Task: estimate the DFT (PBEsol) result for the (100) surface of Na4OI2 in I4/mmm (11.6 Å film).
Answer: VBM depth below vacuum 4.42 eV

Q: What does WC give for the (100) surface of tetragonal Cu<sub>2</sub>InAlTe<sub>4</sub> (copper indium aluminum telluride) in I-42m, #121 (9.1 Å film)?
A: The VBM depth below vacuum is 4.43 eV.

Task: estimate the HSEsol result for the (001) surface of orthorhombic ZnVO<sub>3</sub> (zinc vanadium oxide) in Pnma, #62 (5.0 Å film) (remark: doubtful: this k-mesh is coarse for a metal).
Answer: VBM depth below vacuum 6.40 eV

Q: What does DFT (r2SCAN) give for the (100) surface of monoclinic barium molybdate (BaMoO<sub>4</sub>) in P2<sub>1</sub>/m, #11 (13.8 Å film)?
A: The VBM depth below vacuum is 6.37 eV.